Computed values

According to rev-vdW-DF2, orthorhombic NTe (Cmcm, orthorhombic) (remark: doubtful: two programs disagree under rev-vdW-DF2) has a ΔH$_f$ of 0.81 eV atom⁻¹.
According to PBEsol, triclinic LuSc$_5$Se$_4$O$_4$ (P$\bar{1}$, triclinic) has a ΔH$_f$ of -2.41 eV atom⁻¹.
At the r2SCAN level, trigonal HfZr$_2$Se$_6$ (P$\bar{3}$m1, trigonal) shows a ΔH$_f$ of -1.18 eV atom⁻¹.
According to PET-OMat-S (machine-learned potential), tetragonal YCr$_2$Ga$_2$ (I4/mmm, tetragonal) has a ΔH$_f$ of -0.13 eV atom⁻¹.